[r2SCAN] BaNbO2N (P4mm) (remark: signs depend on the cell's orientation): SHG coefficient d31 = 15.2 pm/V, SHG coefficient d33 = 13.6 pm/V
[r2SCAN] chalcopyrite CuBS2 (remark: signs depend on the cell's orientation): SHG coefficient d14 = 7.37 pm/V
[r2SCAN] Sr3P4 (Fdd2) (remark: signs depend on the cell's orientation): SHG coefficient d32 = 19.4 pm/V, SHG coefficient d33 = 12.9 pm/V, SHG coefficient d31 = -2.22 pm/V
[r2SCAN] GaAgGeO4 (I-4) (remark: signs depend on the cell's orientation): SHG coefficient d14 = 1.62 pm/V, SHG coefficient d31 = 0.95 pm/V
[r2SCAN] CdBa2As2 (Cmc2_1) (remark: signs depend on the cell's orientation): SHG coefficient d33 = -18.3 pm/V, SHG coefficient d31 = -10.9 pm/V, SHG coefficient d32 = 4.44 pm/V
[r2SCAN] RuNiZr2Sb2 (I-42d) (remark: signs depend on the cell's orientation): SHG coefficient d14 = 41.3 pm/V
[r2SCAN] Bi2MgTiO6 (P1) (remark: signs depend on the cell's orientation): SHG coefficient d11 = 7.56 pm/V, SHG coefficient d22 = 7.17 pm/V, SHG coefficient d32 = -3.38 pm/V, SHG coefficient d31 = -3.33 pm/V, SHG coefficient d12 = 3.17 pm/V, SHG coefficient d33 = -2.36 pm/V
[r2SCAN] bismuth metasilicate (Cmc2_1) (remark: signs depend on the cell's orientation): SHG coefficient d32 = -2.62 pm/V, SHG coefficient d33 = -1.43 pm/V, SHG coefficient d31 = 0.29 pm/V